Calculated properties

NbAu₃Te₄ in P4̄3m, -1% biaxial strain in the (110) plane | PET-MAD-S 1.6+D3(BJ) (machine-learned potential) | strain energy per atom 1.164 meV per atom | mean in-plane stress σ∥ (positive = tensile) -0.666 GPa